Simulation summary

[HSE06 ΔSCF on r2SCAN+rVV10 geometries] hydroxylated wurtzite ZnO(0001), with 5.6 bridging OH per nm², surface Zn atom (bonded to 3 O, and to O of the adsorbate; 1.3 Å below the adsorbate-free surface's top heavy atom) beside the adsorbed product of the step O-H* + Sn(OMe)4 → O-Sn(OMe)3* + MeOH, coverage 0.92 per nm² (remark: its lab check passed, but had no case like this; the slab has an unscreened polarization field; the slab's own field lowers the top's lines by roughly 0.2 eV against the substrate's; the product may have lower forms): ΔE_B(Zn 2p3/2) relative to the substrate line = 0.38 eV